Calculated properties

gas-phase ion-pair formation e⁻ + BMe2(NMe3) → BMe(NMe3)⁺ + CH3⁻ + e⁻
functional: r2SCAN-D4//ωB97X-D3(BJ)
remark: not checked against measurements
minimum energy thermochemically required for the reaction at 0 K: 8.88 eV

gas-phase dissociative electron attachment e⁻ + GaCl2(NEt2) → GaCl2⁻ + NEt2
functional: B2GP-PLYP-D3(BJ)//ωB97X-D3(BJ)
remark: not checked against measurements
minimum energy thermochemically required for the reaction at 0 K: 0.21 eV

gas-phase dissociative ionization e⁻ + Sn(CH2SiMe3)Cl3 → Sn(CH2SiMe3)Cl2 + Cl⁺ + 2 e⁻
functional: ωB97M-V//ωB97X-D3(BJ)
remark: not checked against measurements
minimum energy thermochemically required for the reaction at 0 K: 16.76 eV

the gas-phase dissociative electron attachment e⁻ + ZnHCl → ZnCl + H⁻
functional: CCSD(T)//ωB97X-D3(BJ)
remark: not checked against measurements
minimum energy thermochemically required for the reaction at 0 K: 2.71 eV